First-principles data

With r2SCAN+rVV10, we obtain for the (111) surface of TmS2 in P4/nmm a work function of 4.74 eV. Calculations on orthorhombic inverse perovskite Sr$_{3}$SiO with r2SCAN yield an electronic permittivity by r2SCAN of 11.06. Calculations on BiCuS in P1 with r2SCAN yield a formation energy of -0.17 eV per atom. Calculations on Mo$_{2}$O$_{3}$(PO$_{4}$)$_{2}$ in Pc with r2SCAN+U yield a bulk modulus of 27 GPa.